First-principles data

Crystal; System; Functional; Remark; Work function of the adsorbate-covered surface [eV]
pristine TiN (100) facet; adsorbed product of the step Ti(OiPr)4 → Ti(OiPr)3* + OiPr*, coverage 0.86 per nm²; r2SCAN on r2SCAN+rVV10 geometries; "not fully relaxed in its magnetic state; the product may have lower forms"; 2.00